First-principles data

AgPSe (space group Pnma) / r2SCAN meta-GGA / average volume per atom 22.8 A^3/atom